Simulation summary

According to HSE06, Sb_Ge in zirconium monogermanide in Pnma, #62 (1 of 16 replaced) has a mean density of states in a window of roughly ±0.4 eV centred on EF of 0.252 states/eV per atom.
At the r2SCAN level, Sb_Nb (7-fold site) in Nb5 Te4 in I4/m, #87 (1 of 15 replaced) shows a mean density of states in a window of roughly ±0.4 eV centred on EF of 0.579 states/eV per atom.
At the OFR2 level, BaPt2Al2 in P4/nmm shows a mean density of states in a window of roughly ±0.4 eV centred on EF of 0.559 states/eV per atom.
At the r2SCAN level, V_Zn^× in F6 W1 Zn1 in R-3, #148 (32-atom supercell) shows a mean density of states in a window of roughly ±0.4 eV centred on EF of 0.608 states/eV per atom.
According to HSEsol, In_Ag in Ag1 Al2 Cu8 Pt1 in P1, #1 (1 of 4 replaced) has a mean density of states in a window of roughly ±0.4 eV centred on EF of 0.235 states/eV per atom.
At the MS1 level, ScZrPd4Ga2 in P-6m2 shows a mean density of states in a window of roughly ±0.4 eV centred on EF of 0.534 states/eV per atom.
According to BEEF-vdW, As1 Cu3 S4 in P-43m, #215 has a mean density of states in a window of roughly ±0.4 eV centred on EF of 0.395 states/eV per atom.
According to HSE06, Zr substituting for Hf in Hf2AsP in R-3m (1 in 32) has a mean density of states in a window of roughly ±0.4 eV centred on EF of 0.335 states/eV per atom.
According to r2SCAN+SOC, Ag_Mg (14-fold site) in Ba1 Mg6 Sn2 in P4/mmm, #123 (1 of 24 replaced) has a mean density of states in a window of roughly ±0.4 eV centred on EF of 0.306 states/eV per atom.
At the vdW-DF2 level, Ta10W8CoRu in I4/mmm shows a mean density of states in a window of roughly ±0.4 eV centred on EF of 0.655 states/eV per atom.
According to PBEsol, Mo1 Ta9 in C2/m, #12 has a mean density of states in a window of roughly ±0.4 eV centred on EF of 1.194 states/eV per atom.
According to PBEsol, V_Se^× (next to 4 Ni) in Au1 Ni5 Se8 in F-43m, #216 (28-atom supercell) has a mean density of states in a window of roughly ±0.4 eV centred on EF of 0.579 states/eV per atom.